{"compound": "Al₄N₂PAs", "space_group": "P3m1", "system": "C substituting for As (C(As)), 1 in 4", "method": "r²SCAN", "density of electronic states g(E) within roughly 0.4 eV on either side of the Fermi level [states/eV per atom]": 0.093}
{"compound": "TiCo₂Al₂(112̄0) surface", "space_group": "R3m", "system": "4.1 Å film", "method": "PET-OMat-S (machine-learned potential)", "remark": "doubtful: the cells may differ in a second way, such as a distortion that only some of them made, so their differences needn't come from the stated change", "surface energy [J/m^2]": 1.6}
{"compound": "ScIr₂In", "space_group": "Fm3̄m", "method": "vdW-DF3-opt2", "remark": "doubtful: the average over energy may be far from the value at the Fermi level itself, and can even change the other way", "density of electronic states g(E) within roughly 0.4 eV on either side of the Fermi level [states/eV per atom]": 0.365}
{"compound": "Cd₃ZnSSe₃", "space_group": "Pm", "system": "In substituting for Cd (In(Cd)) (site 1 of 3), 1 in 12", "method": "DFT-LDA", "remark": "doubtful: it includes the strain energy of another functional's geometry", "substitution energy [eV]": 0.8}
{"compound": "Ag2ZnAsS4", "space_group": "I-4", "system": "Se substituting for As, 1 in 4", "method": "HSE12", "remark": "doubtful: the cells may differ in a second way, such as a distortion that only some of them made, so their differences needn't come from the stated change", "density of electronic states g(E) within roughly 0.4 eV on either side of the Fermi level [states/eV per atom]": 0.138}
{"compound": "InGaPSb(010) surface", "space_group": "Cm", "system": "8.5 Å film", "method": "r²SCAN", "conduction band minimum below the vacuum level [eV]": 3.9}
{"compound": "CrFe₄Rh", "space_group": "F4̄3m", "system": "neutral Rh on the Cr site (Rh(Cr)), 24-atom cell", "method": "DFT-LDA", "remark": "doubtful", "density of electronic states g(E) within roughly 0.4 eV on either side of the Fermi level [states/eV per atom]": 1.158, "degree of spin polarisation around E_F [%]": 13.50, "net spin magnetization integrated over the cell [μ_B]": 22.56, "largest on-site spin moment [μ_B]": 1.862}
{"compound": "TiPt₂Cu(110) surface", "space_group": "P4/mmm", "system": "11.4 Å film", "method": "r²SCAN", "average nearest-neighbor distance [angstrom]": 2.614, "geometric slab thickness excluding atomic radii [angstrom]": 9.295, "shortest nearest-neighbor distance [angstrom]": 2.553}
{"compound": "NaBiHf₂O₆", "space_group": "R3", "system": "N substituting for O (N(O)) (2-fold site), 1 in 18", "method": "HSE", "substitution energy [eV]": 5.4}
{"compound": "MnFe₂Ni₂(110) surface", "space_group": "P4/mmm", "system": "3.5 Å film", "method": "r²SCAN", "surface energy [J/m^2]": 2.1}
{"compound": "CaZnP", "space_group": "C2/m", "system": "(110) surface, 11.2 Å film", "method": "HSE", "remark": "doubtful: it includes the strain energy of another functional's geometry", "surface energy [J/m^2]": 1.1}
{"compound": "Pt₂PdSn₆(101̄0) surface", "space_group": "P3̄m1", "system": "15.7 Å film", "method": "r²SCAN", "density of electronic states g(E) within roughly 0.2 eV on either side of the Fermi level [states/eV per atom]": 0.416}
{"compound": "Hf₂Ni₂Sn(100) surface", "space_group": "P4₂/mnm", "system": "7.0 Å film", "method": "GGA-PBEsol", "surface energy [J/m^2]": 2.1}
{"compound": "CaMnIn₄S₈", "space_group": "R3m", "system": "Ti substituting for In (Ti(In)) (4-fold site), 1 in 8", "method": "r²SCAN", "remark": "not the ground state", "density of electronic states g(E) within roughly 0.4 eV on either side of the Fermi level [states/eV per atom]": 0.111, "degree of spin polarisation around E_F [%]": 84.49, "net spin magnetization integrated over the cell [μ_B]": 10.99, "largest on-site spin moment [μ_B]": 4.450}
{"compound": "SbAsTe3", "space_group": "C2/m", "system": "sheet, 1 layer", "method": "DFT-LDA", "theoretical VBM–CBM gap [eV]": 0.5}
{"compound": "BaMgPdAl", "space_group": "R3m", "system": "Ge substituting for Al, 1 in 8", "method": "r2SCAN+SOC", "density of electronic states g(E) within roughly 0.4 eV on either side of the Fermi level [states/eV per atom]": 0.656}